excess Ca atom in non-crystalline Al₃O₃N, averaged over cells with only the lowest-energy site of each counted by HSE06 on r²SCAN geometries (remark: not checked against measurements; a learned potential made the glass; a charge between them is left out, as it didn't stay on the guest) => ε(0/2+) − Ev 3.45 eV
ditungsten carbide (P3̄1m, trigonal), solute Fe atoms, rich limits from the elemental reference phases or the onset of spontaneous vacancy formation, neglecting secondary compound phases by DFT (r2SCAN) (remark: this method missed its lab check) => Q (V_W mechanism, equilibrium, W-rich, from the most stable site) 3.92 eV, equilibrium Ea for W-vacancy-assisted diffusion from the ground-state site, C-rich 3.88 eV
gaseous Mo(NCMe), name: (acetonitrile)molybdenum by G0W0@ωB97X-D3(BJ)//ωB97X-D3(BJ) (remark: not checked against measurements) => electron binding energy of occupied level 13, numbered downward from the highest with degenerate levels taken together 26.7 eV
fluorinated monoclinic ZrO2(001), with 7.5 bridging F per nm², surface O atom (bonded to 2 Zr, and to Si of the adsorbate; level with the adsorbate-free surface's top heavy atom) beside reacted SiMe3Cl (split into C3H9Si (on O) and Cl (on Zr)), coverage 0.93 per nm² by r²SCAN on r²SCAN+rVV10 geometries (remark: other products may be lower) => Bader charge on O in the ground state -1.46 e, atoms-in-molecules (AIM) charge on O with the core vacancy present and its charge counted -0.89 e
the reaction CH3CH(CH3)OH* → CH3C(CH3)OH* + H* on Ir(111) precovered with 1.9 (Cp) per nm², 1.61 nm² cell by harmonic transition-state theory on rev-vdW-DF2 (remark: this method missed its lab check on clean surfaces' barriers; the layer has a lower arrangement that the search missed; may be too fast, as any rise to the separated fragments isn't counted) => log10 k_fwd (s⁻¹) at 200 °C 5.8, log10 k_fwd (s⁻¹) at 300 °C 7.1, log10 k_fwd (s⁻¹) at 400 °C 7.9
ZrSiO4 (I41/amd), Se on O's site, with the pure elements as reservoirs by rev-vdW-DF2 with HSE06 band edges (remark: not checked against measurements) => defect formation enthalpy with the Fermi energy at midgap 7.18 eV, favored charge state for the Fermi level at the gap center 0.00 e
protolytic elimination of HCl from Sn(NH₂)Cl + NH₃ to form Sn(NH₂)₂ in the gas phase by r²SCAN-D4//ωB97X-D3(BJ) => ΔH of reaction at 298 K 103.5 kJ/mol
β-Ga2O3 (C2/m), Au on Ga's site, on the Ga site with 6 O neighbours at a mean 2.00 Å, net spin 0 μB at charge +2 and 1 μB at charge +1 by HSE06 + one-dimensional multiphonon theory (remark: from an extrapolated curve; other routes probably dominate; depends on where the coupling is taken; such values missed their lab check badly, and real capture can be far faster) => direct MPE electron capture cross section at 300 K (initial charge +2) 4.3e-19 cm², direct MPE electron capture cross section at 150 K (initial charge +2) 2.4e-19 cm², direct MPE electron capture cross section at 450 K (initial charge +2) 1.5e-18 cm², direct multiphonon electron capture coefficient at 300 K for the defect in charge state +2 9.7e-12 cm³/s, thermal activation energy of σn near 300 K, electron capture at q = +2 0.06 eV
CH₃OH* dissociation to CH₃O* + H* on CH₂CHCHCH₂/Ru(0001) with 2.0 CH₂CHCHCH₂ species/nm², A = 1.02 nm² by harmonic transition-state theory on rev-vdW-DF2 (remark: this method missed its lab check on clean surfaces' barriers; any barrier to entering the layer is left out) => log10 of the reactive uptake coefficient at 300 °C, excluding site blocking by the layer -1.9
Co(acac)2 adsorbed on Co/Si-terminated CoSi(100) precovered with 1.9 acac per nm², 1.56 nm² cell, acac: acetylacetonate by RPBE//rev-vdW-DF2 (remark: the same calculation in rev-vdW-DF2 missed its lab check on clean surfaces; it binds differently on the clean surface) => change in E_ads with respect to the pristine surface (positive = less strongly bound) 0.64 eV
pentatitanium trisilicide (P6₃/mcm, hexagonal), interstitial chromium by PBEsol on r²SCAN geometries => Cr magnetic moment 0.96 Bohr magnetons
aluminum nitride, scandium incorporated on the aluminum sublattice complexed with beryllium incorporated on the aluminum sublattice, charge 0, spin 1/2, about C1 symmetry, nucleus: N with 3 Al at 1.88 to 1.89 Å, with the most spin by PBEsol on HSE06 geometries => ¹⁴N isotropic hyperfine coupling constant 15.7 MHz, ¹⁴N anisotropic hyperfine constant b (A∥ = a + 2b) 28.2 MHz, CQ(¹⁴N) 4.52 MHz, integrated spin magnetization in the atom's Voronoi volume 0.613 electrons
bilayer of a-HfO₂ on top of a-Al₂O₃, O atom (bonded to 3 Hf at 2.03 to 2.18 Å; 3.8 Å from the defect's centre; 3.9 Å into the amorphous HfO2 from the interface) at an O vacancy (charge -2; 0.5 Å into the amorphous HfO2 from the interface) in a stack by r²SCAN ΔSCF on HSE06 geometries (remark: atoms' shifts narrowly missed their lab check; one small model of the interface; includes a wider rearrangement of the stack) => XPS binding-energy shift of O 1s from the same atom's defect-free value -0.83 eV
Si(100)-(2×1), with one Cl on each dimer atom, etch step (*Si)2SnCl2 + Cl(g) → (*Si)SnCl3 + *Si• (Cl• breaking the Sn-Si back bond, from the Sn side; once the site has reacted with 1 Cl2; Sn in place of the reacting Si atom), 1.18 nm² cell by RPBE//r²SCAN+rVV10 (remark: r2SCAN+rVV10 missed its lab check on barriers; a structure isn't fully relaxed; includes the strain of a crowded layer; its electronic state is in doubt; semilocal DFT tends to lower or remove radicals' barriers) => Ea from the adsorbed state 0.21 eV, reverse activation energy 1.10 eV, effective activation energy Ea,eff (largest uphill climb from any state to a later one) 0.21 eV
perovskite-type BaZrO₃ co-doped on the Zr sublattice with 1 Zn and 2 Ta per 8 formula units, most stable configuration found, fully relaxed, P4/mmm symmetry, pseudocubic a ≤ b ≤ c by r²SCAN+rVV10 (remark: this method missed its lab check; its symmetry isn't settled) => soft-mode frequency along the a axis 114 cm^-1, b-axis soft-mode frequency 78 cm^-1, ω_soft (E ∥ c) 78 cm^-1, soft-mode fraction of the ionic dielectric constant along a 0.26, soft-mode fraction of the ionic dielectric tensor component ε_ion,bb 0.16, soft-mode share of the c-axis lattice permittivity 0.16
indium gallium zinc oxide (R3m, rhombohedral), cobalt incorporated on the zinc sublattice, ordered host, defect charge +1, spin moment 4 μB per defect, carrier scattering of phonons omitted, direction-averaged by r²SCAN + T-matrix and Boltzmann transport (remark: this method missed its lab check on dopants that give free carriers; the defect's scattering is probably a little low; leaves out scattering by the defect's spin or reorientation; the change in the bonds probably reaches beyond the atoms calculated; the real, disordered material conducts heat much less well) => critical defect concentration for a 10% drop in κL at 300 K 1.6e+20 cm^-3
Zn₄SeS₃ (P4̄3m, cubic), ruthenium incorporated on the zinc sublattice, chemically ordered alloy by DFT (r2SCAN) => nearest-neighbour Ru–S distance, charge state +2 2.26 Å, magnitude of the Ru displacement from its lattice site for defect charge +2 0.02 Å, nearest-neighbour Ru–S distance, charge state +1 2.30 Å, magnitude of the Ru displacement from its lattice site for defect charge +1 0.14 Å, nearest-neighbour Ru–S distance, charge state -1 2.41 Å, magnitude of the Ru displacement from its lattice site for defect charge -1 0.08 Å
clean MgO(100) slab, band of the antisymmetric C-H stretch of CH3 bonded to Si (4 modes per cell) at the reacting site after the step SiMe3(NMe2) → SiMe3* + NMe2*, simulation cell of 1.4 nm² by r²SCAN+rVV10 (remark: not checked against measurements; the product may have lower forms) => infrared band strength per cell for out-of-plane polarisation 3.6 km/mol
unsupported 6-cation-layer (010) slab cleaved from ferroelectric o-ZrO₂ (Pca21), polar axis along c, 2×1 supercell, clean surfaces, 1 Sr substituting for Zr in the outermost cation layer, 1 O vacancy, both per 54 Å² supercell by one-shot HSE06 on r²SCAN+rVV10 orbitals and geometries (remark: the same calculation in r2SCAN+rVV10 missed its lab check; includes a rearrangement of a face with the dopants in the middle) => Sr segregation energy relative to the central layer of the film, negative for favorable segregation -0.821 eV per Sr
short-circuited Pt(111)/wurtzite Al₀.₆₇Sc₀.₃₃N(0001)/Pt(111) capacitor, 8 cation planes thick, ordered alloy with zigzag chains of the rarer cation, fcc Pt strained to fit the film, abrupt single-domain model, polarized from bottom to top, with one added H atom in the bottom electrode, one per 55 Å², neutral cell by PBEsol on r²SCAN+rVV10 geometries (remark: not checked against measurements) => formation energy of the added H, relative to H₂ at 0 K, uncorrected 0.17 eV
4H-silicon carbide, titanium incorporated on the silicon sublattice complexed with phosphorus incorporated on the silicon sublattice, 4H polytype, charge 0, spin 1/2, on the quasi-cubic site of Si and the quasi-cubic site of Si, about C1 symmetry, nucleus: Ti with 4 C at 2.02 to 2.11 Å, part of the defect and with the most spin by r²SCAN on HSE06 geometries => integrated spin magnetization in the atom's Voronoi volume 0.717 electrons
amorphous HfO2 with 6.7 OH per nm², band of the O-H stretch of weakly hydrogen-bonded OH bonded to two Hf (the lower in wavenumber of 2 such; one mode per cell) at the reacting site after the step O-H* + HfCl4 → O-HfCl3* + HCl, 1.2 nm² cell by rev-vdW-DF2 (remark: such values missed their lab check in r2SCAN+rVV10; one small patch, and a learned potential made the glass; the product may have lower forms) => harmonic vibrational wavenumber ν̃ 3535 cm^-1
S/Nb(110) with 1.1 S atoms nm⁻² adsorbed on the originally clean surface, removal of one surface atom as Nb(g), cell area 0.92 nm² by r²SCAN+rVV10 (remark: not checked against measurements; an upper bound) => E_rem, lowest value among the sites found, any ligands sourced from the surface 8.07 eV
B at the coincidence-site interface formed by Ru(0001) and wurtzite-type AlN(0001̄) with N termination, 1 solute per 0.76 nm², 4:3 surface unit cell match, twist angle 30°, AlN strain 0.5% and 0.5% by DFT (r2SCAN) (remark: not checked against measurements; an idealized interface, with no sites tried inside the AlN) => solute binding energy at the most stable site relative to an interstitial site in bulk Ru, negative if bound -0.84 eV